Simulation summary

Calculations on an F atom (bonded to 2 Hf of the surface; F-surface Hf 2.08 to 2.16 Å) of reacted hexafluorobutadiene (split into C4F4 (on Hf and O) and 2 × F (on Hf)) on clean (001) face of HfO₂ in the monoclinic phase (at a coverage of 0.95/nm²) with PBEsol ΔSCF on r²SCAN+rVV10 geometries (remark: its lab check passed, but had no case like this; the surface is metastable, as it has a lower form; other products may be lower) yield a core-level F 1s binding energy (from the vacuum level of the adsorbate-free surface, calibrated to one measured line) of 690.27 eV.